corundum-type indium sesquioxide [R-3c], Sc_In center, sublattice concentration 1/16 by HSE06 hybrid DFT => theoretical max. energy gap near EF 2.986 eV, theoretical electronic gap between occupied and empty levels 2.986 eV [observed: undoped In2O3 (corundum (α), R-3c): optical gap = 3.7 eV]
HgPb3Sn2Se6 [C2/m] by vdW-DF-C09 (remark: doubtful: it includes the strain energy of another functional's geometry) => energy relative to the composition-weighted average of Sn5HgSe6 and Pb5HgSe6 in their C2/m forms 1.124 meV/atom
Be2SrPAs [I4mm] by HSE06 hybrid DFT (remark: doubtful: it includes the strain energy of another functional's geometry) => heat of formation -0.8 eV/atom
ordered W0.6Mo0.4Ge0.2Si1.8 [Fmm2], neutral V_Mo center, 45-atom supercell, elemental reference states by DFT (PBEsol) => E_f 3.6 eV
Ni5Al3 [Cmmm], Cu substituting for Al (next to 4 Al and 8 Ni), 1 in 12 by r2SCAN meta-GGA => density of states within about 0.4 eV of the Fermi energy 0.391 states/eV per atom
SrYZn2Ga2 [P-3m1], neutral Ga-on-Y antisite, 24-atom cell, from the pure elements by r2SCAN+SOC => E_f 2.8 eV
Sr2NF (strontium nitride fluoride), (001) thin film, ≈13 Å thick, F → Br substitution at the outermost F sites by r2SCAN meta-GGA => electron affinity χ 2.5 eV
Mo3CsTe3, (10-10) thin film, slab thickness of about 9 Å by DFT (PBEsol) => a-axis length 4.569 Å, cell length b 10.09 Å, mean distance to the closest neighbouring atom 2.852 Å, vertical height h between the lowest and highest atoms 5.963 Å
Mg2YCu2Ge2 [R-3m], (11-20) surface, 8.4 Å film by DFT (PBEsol) => density of states within about 0.2 eV of the Fermi energy 0.269 states/eV per atom
Mn6B2Si [Immm], Ni_Mn center (3-fold site), sublattice concentration 1/24 by DFT (PBEsol) (remark: doubtful) => substitution energy E_sub 0.4 eV
K2HTiF7 [P21/m], S substituting for F (site 2 of 5), 1 in 28 by DD-r2SCANH (remark: doubtful: the result may have an error that comes from the set-up or the analysis) => largest on-site spin moment 0.472 μB
Al5GaP4As2 [P3m1], neutral Ga_P center (site 1 of 4), simulation box of 36 atoms by BEEF-vdW (remark: doubtful: the moment doesn't fit the electron count, so bands are partly filled on this k-mesh) => cell spin magnetic moment 1.75 μB, largest on-site spin moment 0.292 μB